First-principles data

WS2 [P-62c] was studied in r2SCAN+rVV10, where its net magnetization equals 0.00 μ_B/atom.
CuBeO2 [P42/mmc] was studied in r2SCAN+U, where its net magnetization equals 0.00 μ_B/atom.
cubic V6ZnSn [Pm-3] was studied in r²SCAN, where its net magnetization equals 0.00 μ_B/atom.
Within r2SCAN+rVV10, monoclinic FePdSb4 [P21/c] is found to have a net magnetization of 0.00 μ_B/atom.
Cu2SiO5 [P4/nmm] was studied in r²SCAN, where its net magnetization equals 0.00 μ_B/atom.
rhombohedral BiGaO3 [R3c] was studied in optB86b-vdW, where its net magnetization equals 0.00 μ_B/atom.
Within HSE06, Cu2VO5 [P-1] is found to have a net magnetization of 0.12 μ_B/atom.
monoclinic CaMnSiO5 [C2/c] was studied in r²SCAN, where its net magnetization equals 0.00 μ_B/atom.
Within r2SCAN+U, monoclinic SrLaFeWO6 [P21/m] is found to have a net magnetization of 0.00 μ_B/atom.
Within r2SCAN+rVV10, monoclinic Ga2TiS5 [P2/c] is found to have a net magnetization of 0.00 μ_B/atom.
NiAl2TiO6 [R3] was studied in r2SCAN+U (remark: the magnetic order is undecided), where its net magnetization equals 0.20 μ_B/atom.
rhombohedral cesium tribromogermanate [R3m] was studied in r2SCAN+rVV10, where its net magnetization equals 0.00 μ_B/atom.
K2ReCl2F4 [I4/mmm] was studied in r²SCAN, where its net magnetization equals 0.00 μ_B/atom.
monoclinic CaVO3 [P21/m] was studied in r²SCAN (remark: the magnetic order is undecided), where its net magnetization equals 0.20 μ_B/atom.
tetragonal CoAgAs [P4/nmm] was studied in r2SCAN+rVV10, where its net magnetization equals 0.23 μ_B/atom.
monoclinic TiSnSi [Pm] was studied in r²SCAN, where its net magnetization equals 0.00 μ_B/atom.